| Compound | Space group | Functional | Mean electron effective mass [electron masses] |
|---|---|---|---|
| AlB3N4 | P-4m2 | GGA-PBE | 0.48 |